According to r²SCAN, amorphous In-Si-Zn oxide (In:Si:Zn = 3:1:2) (remark: a learned potential made the glass; not checked against measurements) has a percentage of Zn atoms with coordination number 4 of 67 % and a percentage of Zn atoms with coordination number 5 of 33 %.